{"formula": "ZrFeCo intermetallic", "sg": "Imma, no. 74", "xc": "PBE", "ΔHf [eV per atom]": -0.31}
{"formula": "sodium copper manganese telluride (NaCuMnTe2)", "sg": "P-6m2, no. 187", "xc": "HSE06", "calculated direct band gap [eV]": 1.65}
{"formula": "calcium iron technetium oxide (CaFeTc2O6)", "sg": "P4_2/nmc, no. 137", "xc": "r²SCAN+U", "magnetic moment [μB per atom]": 0.00}
{"formula": "lithium chromium tungsten oxide (LiCrW2O8)", "sg": "P2, no. 3", "xc": "r2SCAN", "density [g cm⁻³]": 7.26, "ΔE vs. competing phases [meV per atom]": -6, "cohesive energy (E_coh) [eV per atom]": 6.03}
{"formula": "aluminum titanium nitride (AlTi3N4)", "sg": "Pm-3m, no. 221", "xc": "r2SCAN", "V/N [Å^3/atom]": 9.3}
{"formula": "lithium barium chloride (LiBaCl3)", "sg": "C222_1, no. 20", "xc": "r²SCAN+rVV10", "calculated band gap Eg [eV]": 5.29}
{"formula": "silver copper manganese oxide (Ag2CuMnO4)", "sg": "C2, no. 5", "xc": "PBE", "V/N [Å^3/atom]": 12.8}
{"formula": "Li4Ag2Ga intermetallic", "sg": "C2, no. 5", "xc": "r²SCAN+rVV10", "density [g cm⁻³]": 4.40, "cohesive energy (E_coh) [eV per atom]": 2.40, "DOS at EF [per eV per atom]": 0.31}
{"formula": "LiMo3NS5", "sg": "Cm, no. 8", "xc": "r²SCAN+rVV10", "magnetic moment [μB per atom]": 0.00}
{"formula": "sodium lithium gold sulfide (Na2LiAuS2)", "sg": "Ibam, no. 72", "xc": "an optimally tuned hybrid (PBE-based, with a spin-orbit correction)", "calculated lowest direct band gap minus fundamental band gap from the optimally tuned hybrid [eV]": 0.23}
{"formula": "BaAl2O4", "sg": "I-4", "xc": "PBE", "ΔHf [eV per atom]": -2.99, "experimental value": "BaAl2O4 (P63): formation enthalpy = -2327.6 kJ/mol (298 K)"}
{"formula": "magnesium tin fluoride (MgSn2F6)", "sg": "P2_1/c, no. 14", "xc": "r2SCAN", "ΔE vs. competing phases [meV per atom]": 27}
{"formula": "LiNi3O4", "sg": "Immm", "xc": "r²SCAN+U", "density [g cm⁻³]": 5.82, "ΔE vs. competing phases [meV per atom]": 9, "DOS at EF [per eV per atom]": 0.06}
{"formula": "Al3RhO6", "sg": "Cm", "xc": "r²SCAN+rVV10", "density [g cm⁻³]": 4.69, "ΔE vs. competing phases [meV per atom]": 67, "cohesive energy (E_coh) [eV per atom]": 6.11}
{"formula": "hafnium vanadium fluoride (HfVF6)", "sg": "R-3, no. 148", "xc": "r2SCAN", "density [g cm⁻³]": 4.40, "ΔE vs. competing phases [meV per atom]": 0, "cohesive energy (E_coh) [eV per atom]": 5.73}
{"formula": "thallium mercury gallium selenide (TlHg2GaSe4)", "sg": "P-42_1c, no. 114", "xc": "r2SCAN", "V/N [Å^3/atom]": 28.6}